Computed values

Ru substituting for Ti at the coincidence interface of C54 TiSi2(001) with bcc Ta(110), one solute atom per 1.18 nm², matched at 6:15 surface cells, rotated by 10.7°, Ta strained by 1.6% and 0.2%, with a the shortest axis and c the longest by r2SCAN meta-GGA (remark: not checked against measurements; an idealized interface, with no sites tried inside the Ta; the conductor would break within itself first) → free-surface segregation energy from a substitutional site in bulk TiSi₂, solute on the Ta fracture surface (negative if bound) 0.85 eV